Simulation summary

| Formula | Symmetry | Case | Theory | DOS near EF (about ±0.2 eV) [states/eV per atom] |
|---|---|---|---|---|
| hafnium platinum silicide (Hf3PtSi4) | Pm | constrained to the Ti3PtSi4 lattice | PBE | 0.396 |